{"formula": "gas-phase reaction ZnMe(CH2tBu) → ZnMe + CH2tBu", "xc": "a collision-limit estimate on CCSD(T)//PBE0-D3(BJ)", "remark": "not checked against measurements", "log10 of the upper limit to the high-pressure-limit rate constant (s⁻¹) at 200 °C": -15.6, "log10 of the upper limit to the high-pressure-limit rate constant (s⁻¹) at 300 °C": -9.5, "log10 of the upper limit to the high-pressure-limit rate constant (s⁻¹) at 400 °C": -5.3}
{"formula": "Si-I", "case": "Hf at an interstitial site, charge +1, spin 3/2, about Td symmetry, nucleus: Si with 4 Si at 2.35 to 2.36 Å, 5.96 Å from the atom with the most spin, mean of 12 alike", "xc": "HSE06", "remark": "the isotropic part lacks core polarization", "²⁹Si isotropic hf coupling (Axx + Ayy + Azz)/3 [MHz]": -3.95, "anisotropic part b of the silicon-29 hyperfine interaction (where A∥ = a + 2b) [MHz]": -0.24}
{"formula": "an isolated pair of neutral Cd and In atoms", "case": "lowest electronic state found, relative to the separate atoms", "xc": "scalar-relativistic MP2", "remark": "not checked against measurements", "interaction energy ΔE_int at 2.8 Å [eV]": -0.059}
{"formula": "hydroxylated m-HfO₂(001) with 7.6 bridging OH/nm²", "case": "band of the O-H stretch of hydrogen-bonded OH bonded to two Hf (2 modes per cell) at the reacting site before the step O-H* + SiMe3(NMe2) → O-SiMe3* + HNMe2, 1.1 nm² supercell", "xc": "r2SCAN+rVV10", "remark": "such values missed their lab check in r2SCAN+rVV10; rough for a hydrogen-bonded group", "0→1 transition wavenumber (Morse oscillator estimate) [cm^-1]": 3211}
{"formula": "bare Mo(110) slab", "case": "full inhibitor layer of butylamine (bound by BuNH2 → C4H10N* + ½ H2), 1.54 nm² surface unit cell, packing density 5.9 molecules/nm²", "xc": "RPBE//r2SCAN+rVV10", "remark": "r2SCAN+rVV10 missed its lab check on layers' densities and losses", "average reaction energy per molecule [eV]": -0.06, "reaction energy of putting back the most weakly held molecule [eV]": 0.88}
{"formula": "gas-phase proton-transfer reaction WOF₄ + HCl → WOClF₃ + HF", "xc": "PBE0-D3(BJ)//ωB97X-D3(BJ)", "remark": "the same calculation in ωB97M-V missed its lab check on activation energies", "ΔH‡ (298 K, singlet path, vs. separated reactants) [kJ/mol]": 41.5}
{"formula": "amorphous InGaZnO4 (cooled at 3 K/ps)", "case": "In atom (neighbours O at 2.08, 2.08, 2.10, 2.17 and 2.24 Å; nearest metal Zn at 2.89 Å), defect-free, quenched sample 1", "xc": "r2SCAN", "remark": "not checked against measurements; a learned potential made the glass", "initial-state In 1s core-level binding energy shift relative to the In average in the defect-free film [eV]": 0.24}
{"formula": "amorphous SiO2", "case": "reaction Si-O + H2 → Si-H + H-O of one molecule with one Si-O bond, at one 1.64 Å bond picked for a low product, with the attacked Si bonded to 4 O, and the leaving O to 2 Si at an angle of 157° to the bond", "xc": "r2SCAN on r2SCAN+rVV10 geometries", "remark": "the same calculation in r2SCAN+rVV10 missed its lab check on reaction energies; a learned potential made the glass", "reaction energy relative to the gas-phase molecule and the pristine glass (negative = exothermic) [eV]": 0.36}
{"formula": "reaction Ti(N(CH3)2)2Cl2(g) + 3 SiH4(g) → TiSi2(s) + 2 CH3NCH2(g) + SiCl2(g) + 7 H2(g)", "xc": "rev-vdW-DF2", "remark": "this method missed its lab check, putting depositions too far uphill", "E_elec(products) − E_elec(reactants) [eV]": 3.89, "free energy of reaction, ΔGr, at 200 °C and a partial pressure of 1 bar for each gas [eV]": -0.14, "free energy of reaction, ΔGr, at 300 °C and a partial pressure of 1 bar for each gas [eV]": -0.86, "free energy of reaction, ΔGr, at 400 °C and a partial pressure of 1 bar for each gas [eV]": -1.60}
{"formula": "reaction 1/2 [RhCl(CO)2]2(g) + 1/6 (CH3)2NNH2(g) → Rh(s) + 1/3 HCN(g) + 2 CO(g) + HCl(g)", "xc": "ωB97M(2) with measured sublimation enthalpies", "remark": "the same calculation in ωB97M-V missed its lab check", "ΔrH(298 K) [eV]": 1.43}
{"formula": "amorphous indium gallium oxide with an atomic In:Ga ratio of 1:1", "case": "O vacancy (charge +1; the missing O was bonded to 2 In and 1 Ga; nearest metals In at 1.9 Å, In at 2.0 Å, Ga at 2.3 Å, Ga at 3.6 Å and Ga at 3.6 Å)", "xc": "r2SCAN", "remark": "not checked against measurements; a learned potential made the glass; this form is never the stable one in HSE06", "RMS field spread σB of the whole In, Ga and H EPR hyperfine pattern about its center of gravity [mT]": 375.8, "standard deviation of the complete electron paramagnetic resonance line shape from hyperfine coupling to all indium, gallium and hydrogen nuclei but the single largest contributor [mT]": 101.6, "normalized participation ratio of the spin density (~180-atom cell)": 0.048}
{"formula": "Cr_Mo with an adjacent Te vacancy in freestanding single-layer 2H-MoTe₂", "xc": "HSE06", "remark": "a hybrid suits the metal reservoir poorly; not checked against measurements", "formation energy when neutral (from bcc Cr, bcc Mo and solid Te) [eV]": 2.74}
{"formula": "Cl-for-Al substitution at the Σ7 (321)[1̄11] STGB of CsCl-type NiAl", "case": "X_Al substitutional at the GB, distance to GB plane 2.0 Å, one X atom per 0.92 nm²", "xc": "r2SCAN", "remark": "not checked against measurements; the solute relaxes over 1 Å off that site", "bulk-to-segregation-site energy difference for the solute, substitutional in bulk NiAl as reference (negative = exothermic segregation) [eV]": -1.11}
{"formula": "AlF₃ in the amorphous phase", "case": "reaction Al* + 3 F* + 3 HNMe2(g) → Al vacancy + Al(NMe2)3(g) + 3 HF(g) at a top Al atom (originally bonded to 5 F), surface unit cell of 1.39 nm²", "xc": "ωB97M-V//r2SCAN+rVV10", "remark": "r2SCAN+rVV10 missed its lab check on which materials etch; one site of one small amorphous model", "overall ΔE per removed atom [eV]": 7.28}
{"formula": "aqueous conversion of [Zn(NH3)(H2O)5]²⁺ (octahedral, singlet) to [Zn(NH3)(H2O)4]²⁺ (trigonal bipyramidal, singlet)", "case": "stoichiometry completed with H₂O(l)", "xc": "LC-ωPBE-D3(BJ)/SMD//B3LYP-D4 with no outer waters", "remark": "not checked against measurements", "standard free energy change ΔG° at 25 °C [kJ/mol]": 2.1}
{"formula": "Ta(NH₃)F₃* → TaF₃* + NH₃* on the N-terminated ε-TaN(101̄1) surface", "xc": "rev-vdW-DF2", "remark": "this method missed its lab check", "ETS − EIS, with the adsorbed reactant as initial state [eV]": 0.37}
{"formula": "CH3CH2CH2 adsorbed on Pt(111)", "xc": "rev-vdW-DF2", "closest C(ads)–Pt(surf) contact [Å]": 2.10, "d(C–C) in the adsorbate [Å]": 1.52}
{"formula": "gas-phase reaction Ge(iPr-amd)2 + H2O → Ge(OH)(iPr-amd) + HiPr-amd", "case": "iPr-amd: N,N'-diisopropylacetamidinato", "xc": "PBE0-D3(BJ)", "magnitude of the imaginary frequency at the transition state [cm^-1]": 656, "internuclear distance of the partially broken O-H bond in the activated complex [Å]": 1.165, "internuclear distance of the partially broken Ge-N bond in the activated complex [Å]": 2.964, "length of the incipient N-H bond at the first-order saddle point [Å]": 1.313, "length of the incipient Ge-O bond at the first-order saddle point [Å]": 2.230}
{"formula": "the gas-phase dissociative electron attachment e⁻ + HfCl3(NMe2) → HfCl3⁻ + NMe2", "xc": "r2SCAN-D4//ωB97X-D3(BJ)", "remark": "not checked against measurements", "thermochemical onset at 0 K [eV]": 2.92}
{"formula": "one added water molecule (whole or as two hydroxyls) in amorphous Ga-Zn oxide (Ga:Zn = 1:5)", "case": "at a site beside a void where it rests at charge 0 as two hydroxyls, with O bonded to Zn at 1.95 Å, Zn at 1.96 Å, and O bonded to Zn at 2.02 Å, Ga at 2.05 Å, Zn at 2.06 Å", "xc": "HSE06", "remark": "a learned potential made the glass; not checked against measurements, and a related check on crystals missed; one site in one model", "energy of the dissociated state (two OH groups) relative to the molecular state [eV]": -1.17}
{"formula": "AlN (wurtzite), Zn content 33.3% and V content 16.7% of cation sites", "case": "stress-free, single Al₂₄Zn₁₆V₈N₄₈ special quasirandom structure, lowest-barrier path found without constraints for polarization reversal in 48 formula units", "xc": "r2SCAN+rVV10", "remark": "not checked against measurements", "energy barrier to polarisation reversal, ΔEb [meV per formula unit]": 49.1}
{"formula": "gas-phase dissociative electron attachment e⁻ + SnEt → Sn⁻ + C2H5", "xc": "r2SCAN-D4//ωB97X-D3(BJ)", "remark": "not checked against measurements", "thermochemical onset at 0 K [eV]": 0.52}
{"formula": "AlNb₂C MAX phase", "xc": "TASK", "remark": "not checked against measurements", "product of bulk resistivity and electron mean free path for current along a, with constant mean free path [×10⁻¹⁶ Ω m²]": 9.96, "(ρ₀λ)_c, constant mean free path [×10⁻¹⁶ Ω m²]": 43.4, "directionally averaged resistivity–mean free path product, constant-λ approximation [×10⁻¹⁶ Ω m²]": 13.4}
{"formula": "4H-SiC", "case": "N at an interstitial site, 4H polytype, charge -1, C1 symmetry, local vibrational mode: the 2nd highest of 2", "xc": "RPBE at r2SCAN's lattice", "remark": "may lie within the host's longitudinal optical band", "harmonic wavenumber ν̃ [cm^-1]": 971}